| Compound | Space group | System | Method | Result |
|---|---|---|---|---|
| cubic Fe | Fm3̄m | - | rMS-RPBEl | density of electronic states g(E) within roughly 0.2 eV on either side of the Fermi level 1.032 states/eV per atom; mean Fermi velocity ⟨vF⟩ 3.476 10⁵ m/s; spin polarization P close to the Fermi level -71.30 % |
| Sr6IrO | P-31m | on the lattice of Ba6IrO | HSE06 | calculated band gap 0.0 eV |